Calculated properties

- AgGa₄ (Imma, #74): r²SCAN ε2 at 3 eV excluding the intraband (Drude) term 9.8, ε2 at 5 eV excluding the intraband (Drude) term 2.6
- Ag₈CuZn₂ (C2/m, #12): r²SCAN plasma frequency 8.08 eV, root-mean-square Fermi velocity 12.3 ×10⁵ m/s, resistivity–mean free path product (ρλ) 9.63 ×10⁻¹⁶ Ω m², minimum plasma frequency 7.70 eV, maximum plasma frequency 8.30 eV, ρ0λ along the best axis 9.15 ×10⁻¹⁶ Ω m²